First-principles data

Rb2LiCaI5 (Cmc21) by r2SCAN+rVV10 → electron occupation of the 4p subshell per rubidium atom 6.0, centre of gravity of the occupied Rb 4p states with respect to the top of the valence band -9.64 eV, electron occupation of the 5p subshell per iodine atom 5.7, centre of gravity of the occupied I 5p states with respect to the top of the valence band -1.07 eV
K7NbAs4 (No. 31) by r2SCAN+rVV10 → electron occupation of the 3p subshell per potassium atom 6.0, centre of gravity of the occupied K 3p states with respect to the top of the valence band -14.55 eV, electron occupation of the 4d subshell per niobium atom 4.1, electron occupation of the 4s subshell per arsenic atom 1.7, centre of gravity of the occupied As 4s states with respect to the top of the valence band -9.16 eV, electron occupation of the 4p subshell per arsenic atom 4.4
Sr3AgF7 (No. 63) by DFT-r2SCAN → electron occupation of the 4d subshell per silver atom 9.9, centre of gravity of the occupied Ag 4d states with respect to the top of the valence band -1.27 eV, electron occupation of the 2p subshell per fluorine atom 5.8, centre of gravity of the occupied F 2p states with respect to the top of the valence band -3.67 eV
CsMg4SbAs2 (No. 123) by r2SCAN+rVV10 → electron occupation of the 4s subshell per arsenic atom 1.8, centre of gravity of the occupied As 4s states with respect to the top of the valence band -9.64 eV, electron occupation of the 4p subshell per arsenic atom 4.9, centre of gravity of the occupied As 4p states with respect to the top of the valence band -1.33 eV
NaBaScSi2O7 (No. 11) by DFT-r2SCAN → electron occupation of the 5p subshell per barium atom 5.9, centre of gravity of the occupied Ba 5p states with respect to the top of the valence band -10.25 eV, electron occupation of the 3d subshell per scandium atom 1.2, centre of gravity of the occupied Sc 3d states with respect to the top of the valence band -2.75 eV, electron occupation of the 3p subshell per silicon atom 0.9, centre of gravity of the occupied Si 3p states with respect to the top of the valence band -3.80 eV
CH6ClNO (No. 57) by r2SCAN+rVV10 → electron occupation of the 2p subshell per nitrogen atom 3.4, centre of gravity of the occupied N 2p states with respect to the top of the valence band -7.73 eV, electron occupation of the 3p subshell per chlorine atom 5.7, centre of gravity of the occupied Cl 3p states with respect to the top of the valence band -0.63 eV
Gd3Sn7 (No. 65) by DFT-r2SCAN → electron occupation of the 5d subshell per gadolinium atom 2.4, normalized first moment of the occupied Gd 5d projected density of states about EF -2.37 eV, electron occupation of the 4f subshell per gadolinium atom 7.0, normalized first moment of the occupied Gd 4f projected density of states about EF -5.58 eV, electron occupation of the 5s subshell per tin atom 1.4, normalized first moment of the occupied Sn 5s projected density of states about EF -7.18 eV
NiAu2Te2 (No. 72) by DFT-r2SCAN → electron occupation of the 3d subshell per nickel atom 8.9, normalized first moment of the occupied Ni 3d projected density of states about EF -1.80 eV, electron occupation of the 5d subshell per gold atom 9.6, normalized first moment of the occupied Au 5d projected density of states about EF -4.49 eV, electron occupation of the 5s subshell per tellurium atom 1.9, normalized first moment of the occupied Te 5s projected density of states about EF -12.10 eV
RhAl4Ge (No. 141) by DFT-r2SCAN → electron occupation of the 4p subshell per germanium atom 3.2, normalized first moment of the occupied Ge 4p projected density of states about EF -3.86 eV
Ti4GaAlO2 (P-6m2) by DFT-r2SCAN → electron occupation of the 3p subshell per aluminum atom 2.3, normalized first moment of the occupied Al 3p projected density of states about EF -3.06 eV, electron occupation of the 2p subshell per oxygen atom 4.9, normalized first moment of the occupied O 2p projected density of states about EF -7.29 eV
SrRhAgAs (No. 129) by DFT-r2SCAN → electron occupation of the 4p subshell per arsenic atom 3.9, normalized first moment of the occupied As 4p projected density of states about EF -4.18 eV
Sr3Ga2As4 (C2/c) by r2SCAN+rVV10 → electron occupation of the 4s subshell per gallium atom 1.1, centre of gravity of the occupied Ga 4s states with respect to the top of the valence band -7.22 eV, electron occupation of the 4p subshell per gallium atom 1.9, electron occupation of the 4s subshell per arsenic atom 1.6, centre of gravity of the occupied As 4s states with respect to the top of the valence band -10.38 eV, electron occupation of the 4p subshell per arsenic atom 4.3
Mn2Pd2PtCu2 (No. 12) by DFT-r2SCAN → electron occupation of the 3d subshell per copper atom 9.8, normalized first moment of the occupied Cu 3d projected density of states about EF -2.69 eV
RbAuBr2Cl (No. 139) by r2SCAN+rVV10 → electron occupation of the 3p subshell per chlorine atom 5.6, centre of gravity of the occupied Cl 3p states with respect to the top of the valence band -2.81 eV
K2SiH2F4 (C2/m) by DFT-r2SCAN → electron occupation of the 3p subshell per potassium atom 6.0, centre of gravity of the occupied K 3p states with respect to the top of the valence band -11.24 eV, electron occupation of the 3p subshell per silicon atom 1.3, centre of gravity of the occupied Si 3p states with respect to the top of the valence band -3.78 eV, electron occupation of the 1s subshell per hydrogen atom 1.2, centre of gravity of the occupied H 1s states with respect to the top of the valence band -1.16 eV
Mg6VH16 (Fm-3m) by DFT-r2SCAN → electron occupation of the 3d subshell per vanadium atom 4.0, normalized first moment of the occupied V 3d projected density of states about EF -2.48 eV, electron occupation of the 1s subshell per hydrogen atom 1.5, normalized first moment of the occupied H 1s projected density of states about EF -4.41 eV